{"compound": "Ag3AuV2O6", "space_group": "Pc", "method": "PBE+U", "calculated gap between filled and empty bands at the mesh's k-points, which can be wider than the band gap (0 if under 0.1 eV) [eV]": 1.14}
{"compound": "CaMnCO5", "space_group": "Cm", "method": "DFT (r2SCAN)", "calculated gap between filled and empty bands at the mesh's k-points, which can be wider than the band gap (0 if under 0.1 eV) [eV]": 0.00}
{"compound": "ordered Ba0.5Sr0.5Co2O4", "space_group": "Imm2", "method": "DFT (r2SCAN)", "calculated gap between filled and empty bands at the mesh's k-points, which can be wider than the band gap (0 if under 0.1 eV) [eV]": 0.45}
{"compound": "Cr6Ru4Ni2B", "space_group": "Fd-3m", "method": "DFT (PBE)", "calculated gap between filled and empty bands at the mesh's k-points, which can be wider than the band gap (0 if under 0.1 eV) [eV]": 0.00}